Within DFT-r2SCAN, molybdenum at the (21$\bar{3}$1) twin interface in hexagonal close-packed ruthenium (dopant on Ru site, 3.21 dopant atoms/nm²) is found to have a shortest Mo-Ru distance of 2.46 Å, a Bader charge of the Mo solute of 0.86 e and an expansion normal to the boundary, relative to the clean one of 0.05 Å.
the Σ5 (310)[001] symmetric tilt GB in CsCl-type RuAl with Mo on Ru sites (solute coverage 3.55 atoms/nm²) was studied in DFT-r2SCAN, where its shortest Mo-Ru distance equals 2.52 Å, its shortest Mo-Al distance equals 2.60 Å, its shortest Mo-Mo distance equals 2.98 Å and its expansion normal to the boundary, relative to the clean one equals 0.13 Å.